First-principles data

compound; case; functional; remark; O 1s BE shift (initial state only) vs. mean O BE of the defect-free film [eV]; change in the atom's initial-state O 1s binding energy on introducing the defect [eV]
amorphous InGaZnO₄ (a-InGaZnO₄); "O atom (bonded to 2 Ga and 1 Zn; 2.85 Å from the defect) at interstitial H (charge +1; as a hydroxyl; nearest metals In at 2.4 Å, Zn at 2.5 Å, Zn at 2.6 Å, In at 2.6 Å and Ga at 2.7 Å)"; DFT (r2SCAN); "not checked against measurements; a learned potential made the glass; without the cell's charged background, about 0.2 eV higher per unit of positive charge; with the core hole its sign may differ"; -0.15; 0.08